According to r2SCAN shifted to the HSE06 gap, Rb3NaAg2H6 (space group P-3m1) has a refractive index n (λ → ∞) of 1.77, a clamped-ion dielectric permittivity ε(∞) of 3.12, a refractive index at 589 nm of 1.84, a birefringence in the long-wavelength limit of 0.040, a birefringence Δn at 589 nm of 0.050 and an Abbe coefficient of 13.